According to r2SCAN ΔSCF on r2SCAN+rVV10 geometries, a C atom (bonded to H, 2 C and Al; one of 3 alike) of intact adsorbed Al(iPr)3 on α-cristobalite SiO2(101) slab with single (Q3) silanols at a coverage of 4.9 nm⁻² (coverage 0.61 × 10¹⁴ cm⁻²) (remark: not checked against measurements) has a core-level C 1s binding-energy shift (relative to C bonded to H, 2 C and Al in gaseous Al(iPr)3) of -0.85 eV, an initial-state part of the C 1s shift (relative to C bonded to H, 2 C and Al in gaseous Al(iPr)3) of -0.37 eV and a final-state (screening) part of the C 1s shift (relative to C bonded to H, 2 C and Al in gaseous Al(iPr)3) of -0.48 eV.
According to PBEsol ΔSCF on r2SCAN+rVV10 geometries, a C atom (in C5HF6O2; bonded to O and 2 C, and to O of the surface) of reacted hexafluoroacetylacetone (enol) (split into C5HF6O2 (on Hf and O) and H (on O)) on bare monoclinic HfO2(001) (coverage 0.95 per nm²) (remark: not checked against measurements; the surface is metastable, as it has a lower form; other products may be lower) has a XPS chemical shift of C 1s referenced to C bound to O and 2 C in gaseous Hhfac, with bond lengths to heavy atoms of 1.23, 1.43 and 1.54 Å of -0.50 eV.